Simulation summary

| Compound | Symmetry | Case | Functional | Remark | Result |
|---|---|---|---|---|---|
| PtKRbC2 | P3m1, trigonal | - | r2SCAN shifted to the HSE06 gap | - | direct absorption at 589 nm 24 per μm |
| V5MoFe4 | P4/mmm | - | r2SCAN with spin–orbit coupling | - | orbital moments (spins along c, Mo) 0.000 μB; orbital moments (spins along a, Mo) -0.002 μB |
| ZnRh5Mn4 | P4/mmm, tetragonal | - | r2SCAN with spin–orbit coupling | - | magnetic anisotropy constant 0.073 MJ/m³; magnetic anisotropy energy 0.016 meV per magnetic atom |
| Sn2ZnIrSr | P4/nmm, tetragonal | - | r2SCAN meta-GGA | - | field gradient Vzz (Ir) -5.87 ×10²¹ V/m²; field gradient's asymmetry (Ir) 0.00 |
| CaB12H12 | C2/c | at 300 K | r2SCAN meta-GGA | - | median free path (heat carriers) 1.6 nm; median lifetime (heat carriers) 0.75 ps |
| Nb2Co7 | Fmmm | - | r2SCAN meta-GGA | - | rms displacement at 298 K (Nb, a) 0.073 Å; rms displacement at 298 K (Nb, b) 0.074 Å; rms displacement at 298 K (Nb, c) 0.071 Å; rms displacement at 298 K (Co, a) 0.076 Å; rms displacement at 298 K (Co, b) 0.068 Å; rms displacement at 298 K (Co, c) 0.075 Å |
| Ag2CaF6 | P-1, triclinic | - | r2SCAN+rVV10 | - | mean electron mass 32.00 electron masses |
| Co2ZrIn | P63/mmc | - | r2SCAN with spin–orbit coupling | - | magnetic anisotropy constant 0.32 MJ/m³; magnetic anisotropy energy 0.065 meV per magnetic atom |
| NiIrSn2 | Pnnm | - | r2SCAN meta-GGA | - | field gradient Vzz (Ir) -23.2 ×10²¹ V/m²; field gradient's asymmetry (Ir) 0.62 |
| GaPtPd2 | Fmmm, orthorhombic | - | r2SCAN meta-GGA | - | field gradient Vzz (Pt) -5.66 ×10²¹ V/m²; field gradient's asymmetry (Pt) 0.61 |
| barite (BaSO4) | - | at 300 K | r2SCAN meta-GGA | - | lattice thermal conductivity within one 100 nm grain (a) 1.1 W/(m K); lattice thermal conductivity within one 100 nm grain (b) 0.98 W/(m K); lattice thermal conductivity within one 100 nm grain (c) 0.83 W/(m K) |
| theta-Al2O3 | - | Hf atom occupying an Al lattice site complexed with a missing O atom | HSE06 hybrid DFT | - | binding energy (positive if they attract) (Hf_Al(+1) + v_O(0) → Hf_Al–v_O(+1)) 0.00 eV; binding energy (positive if they attract) (Hf_Al(0) + v_O(0) → Hf_Al–v_O(0)) 1.15 eV; binding energy (positive if they attract) (Hf_Al(-1) + v_O(0) → Hf_Al–v_O(-1)) 1.32 eV |
| NiPt3 | P-6m2 | - | r2SCAN meta-GGA | - | states at the Fermi level per eV per atom of its element (Ni 3d) 0.50; states at the Fermi level per eV per atom of its element (Pt 5d) 0.89 |
| Ir5Cr2Mo | Fmm2, orthorhombic | - | r2SCAN meta-GGA | - | Neel temperature 680 K; fastest magnon speed 110 km/s |
| ZnTe | P63mc | - | r2SCAN+rVV10 and r2SCAN | - | hole polaron mass 0.78 m_e |
| Pd3Au2Zn | Cmmm | - | r2SCAN meta-GGA | - | field gradient Vzz (Au) -2.30 ×10²¹ V/m²; field gradient's asymmetry (Au) 0.85; quadrupole coupling size (Au) 30.4 MHz; highest NQR line (Au) 16.9 MHz |
| film of eulytite-type Bi4Ge3O12(110) on rhombohedral LaAlO3(11-20) | - | - | r2SCAN+rVV10 with HSE06 band edges | this method missed its lab check | conduction offset (film less substrate) -1.73 eV |
| PtPd12Mn3 | P4/mmm, tetragonal | - | r2SCAN with spin–orbit coupling | - | magnetic anisotropy constant -0.14 MJ/m³; magnetic anisotropy energy -0.071 meV per magnetic atom |
| Au2Se3O10 | Cmc2_1, orthorhombic | missing O atom, site 4a at 0 0.29 0.81 | DD-RSH-CAM | further charges may be stable | transition level above valence band (+2/0) 1.66 eV; transition level below conduction band (+2/0) 2.32 eV |
| m-ZrO2 | - | H at an interstitial site complexed with a native O interstitial | HSE06 hybrid DFT | - | binding energy (positive if they attract) (H_i(+1) + O_i(+2) → H_i–O_i(+3)) -0.17 eV |
| KIrCl2F4 | P42/mcm | 193Ir Mössbauer spectrum | r2SCAN meta-GGA | - | quadrupole splitting (Ir) 6.14 mm/s; field gradient Vzz (Ir) 39.8 ×10²¹ V/m²; field gradient's asymmetry (Ir) 0.03 |
| AlIr2Ca2 | C2/c, monoclinic | - | r2SCAN meta-GGA | - | field gradient Vzz (Ir) -33.0 ×10²¹ V/m²; field gradient's asymmetry (Ir) 0.24 |
| cubic C(100)/orthorhombic Sr3Sn2O7(100) stack | - | - | r2SCAN+rVV10 | - | interface dipole 3.09 eV |
| CuGdOTe | P4/nmm, tetragonal | - | r2SCAN with spin–orbit coupling | - | orbital moments (spins along c, Gd) 0.021 μB; orbital moments (spins along a, Gd) 0.020 μB |
| BiAu2Tb5 | I4/mcm, tetragonal | - | r2SCAN meta-GGA | - | field gradient Vzz (Au) -16.0 ×10²¹ V/m²; field gradient's asymmetry (Au) 0.70; quadrupole coupling size (Au) 212 MHz; highest NQR line (Au) 114 MHz |
| Al8Fe4Sc | I4/mmm, tetragonal | - | r2SCAN with spin–orbit coupling | - | orbital moments (spins along c, Sc) -0.012 μB; orbital moments (spins along c, Fe) 0.047 μB; orbital moments (spins along a, Sc) -0.008 μB; orbital moments (spins along a, Fe) 0.045 μB |
| monolayer BiOCl in contact with Cu(111) | - | - | r2SCAN+rVV10 with HSE06 band edges | this method failed a lab check: a barrier's change between two contacts, against spectra | electron barrier -0.379 eV |
| NpCdI6 | P-31m, trigonal | - | r2SCAN+rVV10 | - | energy above hull 32 meV/atom |
| Fr8I3Br4 | C2/m, monoclinic | - | r2SCAN+rVV10 | - | spin polarisation at Fermi level 87 % |
| TbSF | P4/nmm, tetragonal | vanadium atom occupying a Tb lattice site | HSE06 hybrid DFT | 4f levels left out | transition level above valence band (+1/0) 0.10 eV; transition level below conduction band (+1/0) 2.07 eV; transition level above valence band (0/-1) 1.25 eV; transition level below conduction band (0/-1) 0.93 eV |
| Sr2Rh3Pt | R-3m | - | r2SCAN meta-GGA | - | field gradient Vzz (Pt) -23.4 ×10²¹ V/m²; field gradient's asymmetry (Pt) 0.00 |
| SnMnLi2O4 | I-4m2, tetragonal | - | r2SCAN meta-GGA | - | Neel temperature 93 K; mean field temperature 220 K; Curie Weiss temperature -216 K; magnon bandwidth 23 meV; fastest magnon speed 10 km/s |